Within DFT-PBEsol, InAl<sub>2</sub>P<sub>2</sub>Sb (space group I-4m2) is found to have an elastic stiffness constant C<sub>13</sub> of 51.34 GPa, an elastic stiffness constant C<sub>33</sub> of 98.13 GPa, an elastic stiffness constant C<sub>44</sub> of 44.57 GPa, a VRH Poisson's ratio of 0.279, a calculated Vickers hardness (empirical relation) of 5.248 GPa and a polycrystalline P-wave velocity of 5.373 km/s. Within DFT-PBEsol, BaMgAgGa (space group R3m) is found to have an elastic stiffness constant C<sub>13</sub> of 19.39 GPa, an elastic stiffness constant C<sub>33</sub> of 47.59 GPa, an elastic stiffness constant C<sub>44</sub> of 7.14 GPa, a VRH Poisson's ratio of 0.326, a polycrystalline P-wave velocity of 3.282 km/s and a shear sound speed (polycrystalline) of 1.668 km/s.